With rev-vdW-DF2, we obtain for the reaction NH3* → NH2* + H* on Ru(0001) precovered with 2.9 tmm per nm² (1.02 nm² cell, tmm: trimethylenemethane) (remark: this method missed its lab check on clean surfaces' barriers) an ETS − EIS, with the adsorbed reactant as initial state of 1.04 eV, an Ea,rev (from separately adsorbed products) of 1.43 eV, an apparent activation energy relative to the gas-phase reactant of 0.76 eV and an ETS(covered) − ETS(clean), both relative to the gas phase of 0.73 eV.
Calculations on Ni(EtCp)2 adsorbed on Ni-terminated δ-Ni2Si(100) (axes b < a < c) precovered with 22.9 Ni per nm² (surface cell area 1.57 nm²) with rev-vdW-DF2 yield a nearest surface Ni distance from adsorbate C of 2.02 Å, a length of the longest C-C bond within the adsorbed species of 1.53 Å and a longest Ni-C bond length in the adsorbate of 2.25 Å.
Calculations on the W interstitial in cubic TiSrO3 [Pm-3m] with r²SCAN with HSE06 band edges (remark: a lower state may be missing; an unsure finite-size correction; such peaks were too low in GaN) yield a peak photon energy emitted if hole capture by the +5 charge state is radiative of 1.17 eV.
Calculations on Cl bound to a monovacancy in W [Im-3m] with PBEsol on rescaled r²SCAN geometries (remark: not checked against measurements) yield a base-10 logarithm of the number of vacancies per host atom needed to bind half of the chlorine atoms at 100 °C of -100.7, a base-10 logarithm of the number of vacancies per host atom needed to bind half of the chlorine atoms at 400 °C of -56.3 and a base-10 logarithm of the number of vacancies per host atom needed to bind half of the chlorine atoms at 800 °C of -35.7.